hybrid DFT (HSE06) run on Mg₂Cu₃S₄Te (space group R3m, rhombohedral), +3% uniaxial deformation along [0001] finished: volume per atom = 21 Å3/atom
DFT (r2SCAN) run on TaW₅Rh₂ (space group P4̄m2, tetragonal) finished: volume per atom = 16 Å3/atom
r2SCAN+SOC run on BaMgZrSe₄ (space group P4/nbm, tetragonal) finished: volume per atom = 33 Å3/atom
SG4 run on Ge₂Sn₃ (space group R3m, rhombohedral), (0001) plane strained biaxially by +4.5% finished: volume per atom = 32 Å3/atom